DFT results

crystal	case	method	result
P21/c ZrO₂ with 6.25% of the cations replaced by Y and 3.12% by W	fully relaxed, single Zr₂₉Y₂WO₆₄ SQS	r²SCAN+rVV10	average Bader charge per Y atom 2.24 e; average Bader charge per Zr atom 2.68 e; average Bader charge per W atom 3.13 e; average Bader charge per O atom -1.33 e
yttrium and tungsten co-doped HfO₂, antipolar orthorhombic phase (Pbca), at 6.25% and 3.12% of cation sites, respectively	fully relaxed, single Hf₂₉Y₂WO₆₄ SQS	r²SCAN+rVV10	average Bader charge per Y atom 2.25 e; average Bader charge per Hf atom 2.73 e; average Bader charge per W atom 3.15 e; average Bader charge per O atom -1.36 e